diamond cubic Si, substitutional P dopant by DD-RSH-CAM (remark: a less sure level; may be too deep; this method missed its lab check) -> ε(0/+) − E_v 1.05 eV, E_c − ε(0/+) 0.04 eV; vs lab value: Si (Fd-3m): defect level above the valence band 1.056 eV (for P, donor), defect level below the conduction band 44 meV, or 0.044 eV (for P, donor, approximate)
N_O in a-InGaZnO₄ (cooling rate 270 K/ps), at an O site originally bonded to Ga at 1.87 Å, Zn at 2.03 Å, Zn at 2.05 Å, In at 2.26 Å by HSE06 (relaxed in HSE06) (remark: a learned potential made the glass; not checked against measurements, and a related check on crystals missed; the RPA puts such levels lower in energy; one site in one model) -> E_c − ε(−/+) 1.12 eV
β-Si3N4(0001) with 6.0 NH2 and 6.0 NH per nm², after replacing 4.0 NH2 per nm² by Cl, reaction NH2(surface) + 1/2 Cl2(g) → Cl(surface) + 1/2 N2(g) + H2(g), 1.50 nm² cell by rev-vdW-DF2//r²SCAN+rVV10 (remark: not checked against measurements) -> average reaction energy from zero to this coverage -0.42 eV
PH3 adsorbed on Mo/Si-terminated tetragonal MoSi2(110) by optB88-vdW//rev-vdW-DF2 (remark: the same calculation in rev-vdW-DF2 missed its lab check on binding energies) -> Gibbs adsorption energy within the harmonic approximation at 200 °C and 10 Pa -0.36 eV, Gibbs adsorption energy within the harmonic approximation at 300 °C and 10 Pa -0.13 eV, Gibbs adsorption energy within the harmonic approximation at 400 °C and 10 Pa 0.09 eV
AlNi (Pm3̄m, No. 221), Mn dopant on an Al site by r²SCAN (remark: not checked against measurements) -> relative formation energy of Mn (most stable site = 0) under extreme Ni-rich conditions, at which a native defect forms at no energy cost 0.00 eV, relative formation energy of Mn (most stable site = 0) under extreme Al-rich conditions, at which a native defect forms at no energy cost 0.43 eV, formation energy relative to the most stable Mn site, at the midpoint of the chemical potential range 0.00 eV
Σ53 (6-41)[11-2] symmetric tilt grain boundary in fcc Cu by r²SCAN (remark: not checked against measurements; the work of separation may be too high; may not be converged; may depend on the cell's size) -> work of separation, W_sep 3.10 J m-2
symmetric Σ17(410)[001] tilt boundary in face-centered cubic rhodium by r²SCAN + Landauer transport (remark: this method missed its lab check; may not be converged) -> RA 0.406 fΩ m², average electron reflection coefficient 49.0 %, areal Landauer conductance 1.208 ×10¹⁵ S/m²
amorphous SiO2 with 4.1 OH per nm², reaction O-H* + Zr(NMe2)4 → O-Zr(NMe2)3* + HNMe2 (Zr(NMe2)4 = tetrakis(dimethylamido)zirconium) at a full inhibitor layer of (dimethylamino)trimethylsilane (bound by SiMe3(NMe2) + H* → SiC3H9* + C2H7N; 2.8 per nm²), less one molecule per cell,, 1.45 nm² cell, gas at 10 Pa by transition-state theory on optB88-vdW//r²SCAN+rVV10 (remark: not checked against measurements; one patch of a glass that a learned potential made; the slab has a lower form; with estimated vibrations) -> −k_B d ln k_des/d(1/T) of the gaseous product at 250 °C 0.80 eV, log10[k_des(product) (s⁻¹)] at 250 °C 9.7
a-Ga-Zn-O (cation ratio Ga:Zn = 5:1), O atom (bonded to 2 Ga and 1 Zn at 1.84 to 2.10 Å), defect-free, quenched sample 2 by r²SCAN with semicore states (remark: such values missed their lab check; a learned potential made the glass) -> ¹⁷O quadrupole coupling constant (C_Q) 5.15 MHz
the reaction Ru(CO)* → Ru* + CO* on Ru(10-15) by harmonic transition-state theory on r²SCAN+rVV10//rev-vdW-DF2 (remark: the same calculation in rev-vdW-DF2 missed its lab check on barriers; an earlier saddle may be higher) -> log10(k_1/s⁻¹), forward step, T = 200 °C 10.5, log10(k_1/s⁻¹), forward step, T = 300 °C 10.8, log10(k_1/s⁻¹), forward step, T = 400 °C 11.1, log10(k_rev/s⁻¹) at 300 °C, per site at unit coverages 10.6
a-Al₂O₃, reaction Al-O + CH3OH → Al-OCH3 + H-O of one molecule with one Al-O bond, lowest found in a search over such bonds by rev-vdW-DF2 on r²SCAN+rVV10 geometries (remark: barely checked against measurements; a learned potential made the glass; probably about 0.2 eV too low, to judge by coupled cluster on molecules; the search is unsure in glasses with a metal; the molecule may have easier ways to react; the attacked bond doesn't fully break; a higher saddle may lie on the way) -> transition state energy E_TS (referenced to the free gas and pristine glass) 1.40 eV
one Sn atom on free-standing pristine monolayer 1T-SnS2, where it lands by r²SCAN+rVV10 (remark: this method missed its lab check) -> magnitude of z relative to the sheet midplane 3.13 Å
the gas-phase dissociative electron attachment e⁻ + RuHCl3 → RuHCl2⁻ + Cl by ωB97M-V//ωB97X-D3(BJ) (remark: not checked against measurements; a ground state's spin is unsure) -> E_th (thermochemical, 0 K) -0.33 eV
the aqueous cleavage of the Si-O bond of Si(C3H7)(OH)2-OSiH3 (a cluster model of a low-k film or a silane's monolayer) by OH⁻, 3 further explicit waters, etchant at 1 mol/L, associative path by LC-ωPBE-D3(BJ)/SMD//B3LYP-D4 (remark: this method missed its lab check) -> Gibbs free energy of activation ΔG‡ at 25 °C for the greatest climb from the reactants or any previously reached minimum 66.6 kJ/mol, log10(k_Eyring/s⁻¹) per bond at 25 °C with 1 mol/L etchant 1.1
the aqueous conversion of [In(C9H6NO)(H2O)4]²⁺ (octahedral, singlet, ligand bound by 1 phenolic O and 1 ring N) to [In(C9H7NO)(OH)(H2O)4]²⁺ (octahedral, singlet, ligand bound by 1 phenolic O, protonated at ring N), balanced by liquid water; ligand, in any protonation state: 8-hydroxyquinolinate by ωB97M-V/SMD//B3LYP-D4 with no outer waters (remark: not checked against measurements; a structure keeps a stray imaginary mode) -> standard free energy change ΔG° at 25 °C 31.9 kJ/mol
tetragonal (P42/nmc) HfO₂ co-doped with La on 12.5% and Ce on 6.25% of the cation sites, with compensating vacancies on 3.12% of the O sites, stress-free, one quasi-random Hf26La4Ce2O62 cell by LDA (remark: not checked against measurements; the tetragonal cell is distorted, and is tetragonal only on average) -> shortest lattice parameter of the pseudocubic cell 5.086 Å, intermediate pseudocubic lattice constant 5.116 Å, largest of the three pseudocubic cell lengths 5.169 Å